Computed values

At the DD-RSH-CAM level, Gd replacing Cd in wurtzite CdSe (space group P6₃mc, #186) shows a distance from the Gd atom to its nearest neighbour, Se (charge +1) of 2.75 Å and a displacement of the Gd atom from the lattice site (charge +1) of 0.07 Å.